According to MGGAC, C5H8N4O4 in Cc (at 2 GPa) has a conduction-band effective mass of 3.62 m₀. At the TPSSh level, Sn2HfGe3Se12 in P1 shows a calculated bandgap of 1.93 eV. According to HSE03, Ag3AuIn5Sn3 in #8 has a calculated bandgap of 0.00 eV. According to r²SCAN, PtAlO4 in #113 has a density of electronic states g(E) within roughly 0.4 eV on either side of the Fermi level of 0.450 states/eV per atom and a configurational energy (I41md ordering taken as zero) of 4.070 meV per atom.